When the monoclinic IrTi4Zr(100) surface (C2/m) (film 4.0 angstroms in thickness) is calculated with r²SCAN, the γ_surf is 2.4 J m-2.
We ran WC on the (010) surface of Sn2SiGe2 (C2/m) (7.6 Å film) (remark: doubtful: it includes the strain energy of another functional's geometry) and found that its γ_surf is 0.7 J m-2.
We ran HSE on the (100) surface of Zr2ZnAl (I4/mmm) (6.4 Å film) (remark: doubtful: it includes the strain energy of another functional's geometry) and found that its γ_surf is 1.7 J m-2.
We ran GGA-PBEsol on the orthorhombic GaNi2AgF8(010) surface (Cmmm) (film 10.1 angstroms in thickness) and found that its γ_surf is 0.3 J m-2.